Simulation summary

- 4H-SiC(11-20)/SiO2 interface structure, C atom (bonded to 3 Si at 1.83 Å; 2.1 Å from the defect's centre; 5.3 Å into the 4H-SiC from the interface) at a Si vacancy (charge -2; spin moment 2 μB; 5.3 Å into the 4H-SiC from the interface) in a stack: HSE06 (remark: one small model of the interface) intrinsic-atomic-orbital (IAO) charge of C (ground state) -0.87 e